| crystal | symmetry | functional | direct-transition absorption onset at α = 1 × 10⁴ cm⁻¹ [eV] | calculated optical absorption onset relative to Eg [eV] | direct-transition absorption onset at α = 10 × 10⁴ cm⁻¹ [eV] | linear absorption coefficient (direct transitions, 589 nm) [per μm] | ideal solar cell efficiency η (thickness L = 0.5 μm, direct absorption) [%] |
|---|---|---|---|---|---|---|---|
| Zn3Ta2O8 | C2/c | r2SCAN shifted to the HSE06 gap | 5.62 | 0.15 | 5.82 | 0.00 | 0.0 |